Task: estimate the r2SCAN+U result for YWO₄ [C2, #5].
Answer: computed direct gap Eg^dir 0.89 eV and computed band gap in the presence of spin-orbit coupling 0.80 eV

Task: estimate the r2SCAN+U and HSE06 result for Ni₂Pt₃O₈ [C2/m, #12].
Answer: total (electronic + ionic) dielectric constant 9.0

Task: estimate the r²SCAN result for Ca₃GaP₃ [Cmce, #64] (for T = 600 K).
Answer: frequency below which phonons contribute 50% of κL 45 cm⁻¹ and frequency below which phonons contribute 90% of κL 139 cm⁻¹

Task: estimate the r2SCAN+SOC result for free holes in ZrW₂O₈ [P3̄m1, #164].
Answer: S (900 K, doping 1e+18 cm⁻³) 885 uV/K, S (900 K, doping 1e+19 cm⁻³) 687 uV/K, S (900 K, doping 1e+20 cm⁻³) 488 uV/K and S (900 K, doping 1e+21 cm⁻³) 290 uV/K